Within PBEsol+DMFT, TiAu4 in I4/m is found to have a maximum long-time d-shell magnetic moment in the paramagnetic phase of 0.356 μB, an instantaneous d-shell moment (maximum over sites) of 1.686 μB and a mass enhancement m*/m of 1.303.

Sn2HfF8 in C2/m was studied in DFT (LDA) (remark: doubtful: it includes the strain energy of another functional's geometry), where its E_f equals -3.18 eV atom⁻¹.

GaBN2 in P-4m2, no. 115 was studied in DFT-PBEsol (remark: without LO-TO splitting), where its top zone-centre optical mode equals 935 cm-1.

Within MACE-MPA-0 (machine-learned potential), Au2SnSb2 in R-3m is found to have an average volume per atom of 24.9 Å³/atom.